r2SCAN+rVV10 run on Rb2La2NpS6 (space group C2/m) finished: Np spin moment magnitude (with SOC) = 2.78 μB, total spin magnetization with SOC = 2.87 μB per formula unit
DFT-r2SCAN run on cubic pyrochlore Ca2Ta2O7 finished: ratio of bulk to shear moduli (K/G) = 1.51, longitudinal acoustic velocity = 6.89 km/s, transverse acoustic velocity = 4.08 km/s, average sound velocity = 4.52 km/s, characteristic Debye temperature Θ = 574 K, minimum lattice thermal conductivity = 1.5 W m⁻¹ K⁻¹
DFT-r2SCAN run on ZrMnCoSi2 (space group #119) finished: magnetization M = 0.90 Bohr magnetons per atom
r2SCAN+U run on Ba2CrZrO6 (space group I4/mmm) finished: in-plane (ab) electron effective mass = 0.53 m_0
r2SCAN+rVV10 run on Tl5Hg2I4Br5 (space group #140) finished: rigidity modulus = 7.8 GPa, Young's modulus = 20.9 GPa, negative ratio of transverse to axial strain = 0.33, density ρ = 7.02 g/cm^3, bulk modulus B = 20.7 GPa, universal anisotropy factor AU = 0.01
DFT-r2SCAN run on Hf6RhIn2 (space group P-62m) finished: atomic volume = 21.2 Å³/atom
DFT-r2SCAN run on Ba3Mg4Ga4 (space group #71) finished: DOS(EF) = 0.71 per eV per atom
DFT-HSE06 run on K3Tl3CrBr8 (space group C2/m) finished: computed band gap = 2.87 eV